First-principles data

compound & space group & system & functional & remark & result \\
\hline
reaction Y(NH$_2$)$_2$(g) → Y(NH$_2$)(g) + NH$_2$(g) & - & - & PBE0-D3(BJ)//ωB97X-D3(BJ) & not checked against measurements & BDE(0 K) 3.76 eV \\
aqueous cleavage of the B-O bond of [B(OH)2(OOH)-OH]⁻ by H2O2 (keeping its O-O bond) & - & 3 additional explicit water molecules, 1 M etchant, dissociative pathway & r²SCAN-D4/SMD//B3LYP-D4 & this method missed its lab check & Gibbs free energy of the reactant complex relative to the separated reactants at 25 °C -2.3 kJ/mol; Gibbs energy of the first transition state relative to the separated reactants (B-O breaks and H transfer, 25 °C) 45.3 kJ/mol; Gibbs free energy of the intermediate (bond cleaved, nothing in its place) relative to the separated reactants at 25 °C 15.2 kJ/mol; G(TS2) − ΣG(isolated reactants) for the B–O bond-forming step at 25 °C 39.0 kJ/mol; free energy of the product complex with respect to the isolated reactants at 25 °C -6.1 kJ/mol \\
monoclinic HfO2 & P21/c & W on Hf's site, charge +2, no free-carrier scattering, 1e20 defects/cm³ & PBEsol (partly with r²SCAN force constants) + T-matrix and Boltzmann transport & the same calculation in r2SCAN missed its lab check on dopants that give free carriers; the defect's scattering is probably a little low; the change in the bonds probably reaches beyond the atoms calculated; the host's anharmonic force constants fit less well than usual & average rate of phonon scattering by defects at 1.5 THz 0.87 ns⁻¹; average rate of phonon scattering by defects at 2 THz 3.4 ns⁻¹; average rate of phonon scattering by defects at 3 THz 21 ns⁻¹; average rate of phonon scattering by defects at 4 THz 36 ns⁻¹; average rate of phonon scattering by defects at 6 THz 52 ns⁻¹; average rate of phonon scattering by defects at 8 THz 73 ns⁻¹ \\
Al-doped polar orthorhombic HfO$_2$ (Pca2₁) with Al on 6.25% of cation sites and charge-compensating vacancies on 1.56% of O sites & - & σ = 0, one Hf$_{30}$Al$_2$O$_{63}$ SQS supercell, coherent polarization reversal with polar/spacer layer exchange & DFT (LDA) & not checked against measurements & energy difference between the reversed and initial states at fixed dopant positions 25.6 meV per formula unit; ferroelectric polarization P$_s$ along c, half of the total reversal 2P_s 48.7 μC cm⁻² \\
orthorhombic titanium silicide (TiSi$_2$) & Cmcm, orthorhombic & - & DFT (r2SCAN) & - & bulk N(E$_F$) 0.249 states/(eV atom) \\
CH$_3$OH* dissociation to CH$_3$O* and H* on the PhEt-covered Mo(110) surface (1.7 PhEt/nm²) & - & 1.75 nm² cell, PhEt: ethylbenzene & optB88-vdW//rev-vdW-DF2 & the same calculation in rev-vdW-DF2 missed its lab check on clean surfaces' barriers; the search may have missed a lower arrangement of the layer; any barrier to entering the layer is left out & saddle-point energy with respect to the gaseous reactant -0.49 eV \\
gaseous TaOF3 & - & name: trifluorooxotantalum & ωB97X-D3(BJ) & - & internuclear separation R(Ta–O) 1.704 Å; centre-to-ligand Ta–F distance 1.872 Å; angle subtended at Ta by two F atoms 111 °; θ(F–Ta–O) 108 ° \\
Mo substituting for Si at the (114)[1-10] symmetric tilt grain boundary in C11b MoSi2 & - & one antisite atom per 0.81 nm² & DFT (r2SCAN) & not checked against measurements & solute segregation energy to the energetically preferred site from a substitutional site in bulk MoSi$_2$ (negative if bound) -3.17 eV \\
F⁻ + MoH$_2$F⁺ (rearranged) ion-pair channel of gas-phase MoH$_2$F$_2$ under electron impact & - & - & r²SCAN-D4//ωB97X-D3(BJ) & not checked against measurements; a ground state's spin is unsure & thermochemical reaction threshold ΔE(0 K) 10.59 eV \\
otherwise H-passivated Ge(110) surface & - & reaction AsH3(g) → AsH2* + H* (dissociative adsorption) at two bonded surface atoms (bare Ge and bare Ge), in-plane supercell area 1.36 nm² & HSE06-D3(BJ)//r²SCAN+rVV10 with a CCSD(T) cluster correction & r2SCAN+rVV10 missed its lab check on barriers & transition-state energy relative to the adsorbed state 0.85 eV; transition state energy with respect to the isolated reactants 0.12 eV; energy barrier of the reverse step 2.07 eV \\
alpha-quartz SiO$_2$ & - & (Hf$_\text{Si}$–H$_\text{i}$) defect complex, charge 0, spin 1/2, about C1 symmetry, nucleus: Si with 4 O at 1.60 to 1.62 Å, 3.7 Å from the atom with the most spin & DD-PBE0 on HSE06 geometries & this charge is never the stable one; the isotropic part lacks core polarization & A$_{iso}$(²⁹Si) -5.37 MHz; ²⁹Si anisotropic hyperfine parameter b (with A∥ = a + 2b) -0.80 MHz \\
amorphous InGaZnO$_4$ & - & O atom (bonded to 1 In, 1 Ga and 1 Zn; 3.19 Å from the defect) at interstitial H (charge -1; as H on metal; nearest metals Zn at 1.7 Å, Zn at 1.7 Å, Zn at 2.6 Å, Zn at 2.8 Å and Zn at 3.3 Å) & LAK on r²SCAN geometries & such values missed their lab check; a learned potential made the glass; usually not the lowest form at this charge; includes a lasting rearrangement of the glass & electric quadrupole coupling constant C_Q of the O-17 nucleus 4.15 MHz \\
Cu$_2$O(100) surface bearing 5.6 bridging OH groups per nm², representing the native oxide of copper & - & reaction [C2H3O2]* + Ru(EtCp)2 → EtCp* + [C2H3O2]Ru(EtCp)* (Ru(EtCp)2 = bis(ethylcyclopentadienyl)ruthenium) at a full inhibitor layer of acetic acid (bound by AcOH + OH* → C2H3O2* + H2O; 5.6 per nm²), in-plane cell area 1.43 nm² & HSE06-D3(BJ)//r²SCAN+rVV10 & not checked against measurements; a surface atom is drawn up, over an unknown barrier & reaction energy with the products still adsorbed, referenced to the separated reactants 3.82 eV \\
interstitial hydrogen near the interface between amorphous Al$_2$O$_3$ and the underlying amorphous SiO$_2$ & - & 1.5 Å from interface 2 in a-SiO$_2$, bonded to 1 O for q = +1 and to 1 Al for q = -1 & hybrid DFT (HSE06) & one site in one model; its depth differs with its charge; this method missed its lab check; includes rebonding & configuration coordinate displacement ΔQ for the +1/-1 transition 13.7 amu^½ Å \\
amorphous In-Ga-Zn-O (In:Ga:Zn = 2:2:1) & - & O atom (bonded to 1 In and 2 Ga at 1.82 to 2.34 Å), melt-quench model no. 7, without defects & DFT (r2SCAN) & such values missed their lab check; a learned potential made the glass & electric quadrupole coupling constant C_Q of the O-17 nucleus -4.83 MHz; quadrupole asymmetry parameter η 0.65 \\
a-Al$_2$O$_3$ with an OH site density of 7.2 sites/nm² & - & reaction [C2H5O]* + Mo(NtBu)2(NMe2)2 → NMe2* + [C2H5O]Mo(NtBu)2(NMe2) (Mo(NtBu)2(NMe2)2 = bis(tert-butylimido)bis(dimethylamido)molybdenum) at a full inhibitor layer of ethanol (bound by EtOH + OH* → C2H5O* + H2O; 5.4 per nm²), 1.11 nm² slab cell, gas phase at 10 Pa & transition-state theory on rev-vdW-DF2//r²SCAN+rVV10 & not checked against measurements; crowded by its periodic images; from a constrained structure, not a true saddle; one patch of a glass that a learned potential made; the constraint may raise the top; the products lie above the transition state; the slab has a lower form; with estimated vibrations & Arrhenius E$_a$ of the reaction from the adsorbed state at 250 °C 2.05 eV; log k (base 10, k in s⁻¹) for the surface reaction from the adsorbed state at 250 °C -9.6 \\
gaseous ZrI & - & name: zirconium monoiodide & r²SCAN-D4//ωB97X-D3(BJ) & not checked against measurements; a ground state's spin is unsure & adiabatic ionization energy 6.55 eV; EA (adiabatic) 1.00 eV \\
one Ti atom on free-standing monolayer h-BN with a divacancy & - & - & r²SCAN+rVV10 & this method missed its lab check & binding strength at the deepest site, measured from the isolated atom (positive if bound) 8.67 eV; relative energy of the permeation transition state (reference: isolated atom) -8.04 eV; energy at the most stable site relative to bulk Ti -3.79 eV; energy of the penetration transition state referenced to bulk Ti -3.16 eV; ΔE$_{min}$ (ref. adatom on pristine sheet) -7.83 eV; transition-state energy for passing through the sheet, relative to an adatom on the pristine sheet -7.20 eV \\
LaZn2 & Imma & r2SCAN structure, axes a < c < b & r²SCAN + Boltzmann transport with a constant mean free path & this method missed its lab check; the bands' parts of the mean Hall coefficient nearly cancel, so unequal scattering could change even its sign & n$_H$(295 K) from the magnitude of the mean Hall coefficient 6.95 ×10²² cm⁻³; Hall-effect mobility at 295 K per nm of carrier mean free path 0.643 cm² V⁻¹ s⁻¹ \\
loss of one O atom from adsorbed OSiO to the Al/Ir-terminated IrAl(110) surface, leaving SiO* and O* & - & - & harmonic transition-state theory on RPBE//rev-vdW-DF2 & - & log10(k$_f$/s⁻¹) at 200 °C -3.5; log10(k$_f$/s⁻¹) at 300 °C -0.6; log10(k$_f$/s⁻¹) at 400 °C 1.5 \\
amorphous ternary oxide containing indium and gallium in a mole ratio of 1 to 5 & - & Ga atom (neighbours O at 1.86, 1.88, 1.94, 1.97 and 2.25 Å; nearest metal Ga at 3.02 Å; 4.72 Å from the defect) at an O vacancy (charge +1; the missing O was bonded to 1 In and 2 Ga; nearest metals Ga at 1.7 Å, In at 1.9 Å, Ga at 2.3 Å, Ga at 3.2 Å and Ga at 3.4 Å) & DFT (r2SCAN) & a learned potential made the glass; this form is never the stable one in HSE06 & integrated s spin density within the atom's PAW sphere 0.003 electrons; p-orbital spin population in the atom's PAW sphere 0.003 electrons; d component of the site-projected spin magnetisation (PAW sphere) 0.001 electrons \\
clean W(110) surface & - & (cyclopentadienyl)trimethoxohafnium adsorbed on a full inhibitor layer of acetic acid (bound by AcOH → C2H3O2* + ½ H2; 7.4 per nm²), less one molecule per cell,, 1.48 nm² slab cell, gas phase at 10 Pa & transition-state theory on optB88-vdW//r²SCAN+rVV10 & not checked against measurements; with estimated vibrations & common logarithm of the fraction of sites occupied by the intact molecule at equilibrium at 250 °C, disregarding reactions -10.6 \\
hydrogen-terminated silicon (100)-(2×1) with one hydrogen atom at each end of every dimer & - & band of the umbrella of CH3 bonded to N (one mode per cell) at the reacting site after the step Si-H* + Hf(NEtMe)4 → Si-NEtMe* + HfH(NEtMe)3, 1.2 nm² per periodic cell & DFT-PBEsol & not checked against measurements; the product may have lower forms & infrared intensity I$_⊥$ (per cell, field perpendicular to the surface plane) 0.5 km/mol \\
N in place of one Si atom 4.4 Å below the Si-terminated tetragonal WSi2(112) surface & - & N relaxes off the site & rev-vdW-DF2 & - & height h of N above the top atoms of the bare surface -2.39 Å; off-site displacement of N 2.08 Å; d$_{min}$(N–Si) 1.77 Å; atoms-in-molecules (AIM) charge of nitrogen -1.71 e; maximum host-atom displacement Δr$_{max}$ 0.86 Å \\